{"compound": "silicon dioxide", "system": "knocked-on oxygen atom, alpha-quartz phase, 2 bonds to Si, simulation cell of 180 atoms at 0 K, initial velocity roughly 3° from [0001] and 68° from head-on to a bonded neighbour, O atom 3.0 Å forward along that line and 1.2 Å off it, one run with recoil energy 14.3 eV", "method": "r2SCAN molecular dynamics", "final N_vac(O)": 1, "final N_vac(Si)": 0.00, "residual misplaced atom count (interstitial, shifted or anti-site)": 2, "number of atoms relocated to another lattice site of their own species": 0.00, "final distance of the primary recoil atom from its original lattice site [Å]": 3.0}